Simulation summary

Q: What does r²SCAN give for CrPdAs [P-62m]?
A: The n(As 4p) per atom summed over filled states is 3.7 and the barycentre of the filled part of the As 4p band referenced to the Fermi energy is -4.40 eV.

Q: What does r²SCAN give for the Ti-Ir-Pt compound Ti₂Ir₃Pt₃ [Pmmm]?
A: The n(Ti 3d) per atom summed over filled states is 2.8, the barycentre of the filled part of the Ti 3d band referenced to the Fermi energy is -3.06 eV, the n(Ir 5d) per atom summed over filled states is 7.9, the barycentre of the filled part of the Ir 5d band referenced to the Fermi energy is -3.41 eV, the n(Pt 5d) per atom summed over filled states is 8.8 and the barycentre of the filled part of the Pt 5d band referenced to the Fermi energy is -4.34 eV.

Q: What does r2SCAN+U give for MnAlW₂O₈ (manganese aluminum tungsten oxide) [P-1]?
A: The n(Mn 3d) per atom summed over filled states is 5.1, the mean energy of the filled manganese 3d states measured from the valence band edge is -2.98 eV, the n(Al 3p) per atom summed over filled states is 0.6, the mean energy of the filled aluminum 3p states measured from the valence band edge is -6.52 eV, the n(W 5d) per atom summed over filled states is 3.1 and the mean energy of the filled tungsten 5d states measured from the valence band edge is -5.91 eV.

Q: What does r²SCAN give for the La-Rh-Cu-Ga compound LaRhCuGa₂ [I-4m2]?
A: The n(La 5d) per atom summed over filled states is 2.1, the barycentre of the filled part of the La 5d band referenced to the Fermi energy is -2.50 eV, the n(La 4f) per atom summed over filled states is 0.2, the barycentre of the filled part of the La 4f band referenced to the Fermi energy is -1.80 eV, the n(Rh 4d) per atom summed over filled states is 8.4 and the barycentre of the filled part of the Rh 4d band referenced to the Fermi energy is -2.51 eV.